Simulation summary

potassium hexachlorotungstate(IV) (K<sub>2</sub>WCl<sub>6</sub>) in No. 225
functional: SCAN
remark: doubtful: it includes the strain energy of another functional's geometry
formation energy from the elements: -1.5 eV per atom
measured: formation enthalpy = -1380 kJ/mol (single crystal, 298 K)

CoCuAl<sub>3</sub> intermetallic in No. 107
functional: GGA-PBE
formation energy from the elements: -0.3 eV per atom

hafnium titanium vanadium oxide HfTi<sub>2</sub>VO<sub>8</sub> in No. 47
functional: r²SCAN
remark: doubtful: it includes the strain energy of another functional's geometry
formation energy from the elements: -3.2 eV per atom

TlI-type silver chloride
functional: GGA-PBEsol
remark: doubtful: it includes the strain energy of another functional's geometry
formation energy from the elements: -0.4 eV per atom
measured: AgCl (Fm-3m): formation enthalpy = -30.6 kcal/mol